AsAuCa [P31m, no. 157] was studied in SOGGA, where its calculated occupied-unoccupied gap equals 0.000 eV. A neutral Al-on-Pu antisite in PuAl2 [Fd-3m] (24-atom cell) was studied in PBEsol+SOC (remark: doubtful: the moment doesn't fit the electron count, so bands are partly filled on this k-mesh), where its calculated occupied-unoccupied gap equals 0.000 eV. In substituting for Cd (next to 3 S and 1 Te) in Mg3Cd3STe5 [P3m1] (1 in 12) was studied in DFT-HSE06, where its calculated occupied-unoccupied gap equals 0.000 eV. Within DSH, arsenic on the selenium site (AsSe) in yttrium fluoroselenide (YSeF) [P6_3/mmc, no. 194] (1 in every 8 substituted) is found to have a calculated occupied-unoccupied gap of 0.000 eV. Within DFT-r2SCAN, ordered Cd0.375Hg0.625Te [Cm, no. 8] is found to have a calculated occupied-unoccupied gap of 0.000 eV. Within DFT-r2SCAN, rhodium on the tungsten site (RhW) in tetragonal tungsten trioxide [P4/ncc, no. 130] (1 in every 8 substituted) (remark: doubtful: the moment doesn't fit the electron count, so bands are partly filled on this k-mesh) is found to have a calculated occupied-unoccupied gap of 0.000 eV. Within HSEsol, germanium on the selenium site (GeSe) in 2H beta-gallium selenide (1 in every 16 substituted) is found to have a calculated occupied-unoccupied gap of 0.726 eV. Within HISS, neutral antisite antimony on the indium sublattice (SbIn) (site 1 of 4) in AsGa2In4Sb5 [P3m1, no. 156] (36-atom host supercell) is found to have a calculated occupied-unoccupied gap of 0.000 eV. Within DFT-HSE06, fluorine on the oxygen site (F(O)) (site 5 of 7) in BaO14P4V2 [P-1, no. 2] (1 in every 28 substituted) is found to have a calculated occupied-unoccupied gap of 0.155 eV, a total spin magnetic moment of the cell of 9 μB and a largest atomic spin magnetic moment of 2.154 μB. Within r2SCAN+rVV10+SOC, Ga substituting for Cd in AgCuCdGeSe4 [I-4] (1 in 4) is found to have a calculated occupied-unoccupied gap of 0.000 eV. Within DFT-PBEsol, ruthenium on the iron site (RuFe) in Al2Fe2Ir2TiZr [P-4m2, no. 115] (1 in every 8 substituted) is found to have a calculated occupied-unoccupied gap of 0.117 eV. Within DFT-HSE06, titanium on the scandium site (TiSc) in AgScSe2 [P-3m1, no. 164] (1 in every 9 substituted) is found to have a calculated occupied-unoccupied gap of 1.236 eV, a total spin magnetic moment of the cell of 1 μB and a largest atomic spin magnetic moment of 0.888 μB. Within DFT (LDA), bismuth on the beryllium site (BiBe) in BeGeTe4Tl2 [I-42m, no. 121] (1 in every 4 substituted) is found to have a calculated occupied-unoccupied gap of 0.000 eV. Ruthenium on the vanadium site (Ru(V)) in scheelite-type yttrium orthovanadate (1 in every 4 substituted) was studied in DD-r2SCANH, where its calculated occupied-unoccupied gap equals 2.813 eV, its total spin magnetic moment of the cell equals 1 μB and its largest atomic spin magnetic moment equals 0.687 μB. Within SCAN+rVV10, Te substituting for Cl in Sr3SiCl2 [C2/m] (1 in 10) is found to have a calculated occupied-unoccupied gap of 0.000 eV. Molybdenum on the indium site (MoIn) in wolframite-type indium niobate (1 in every 4 substituted) was studied in DFT-HSE06, where its calculated occupied-unoccupied gap equals 2.193 eV, its total spin magnetic moment of the cell equals 3 μB and its largest atomic spin magnetic moment equals 1.932 μB.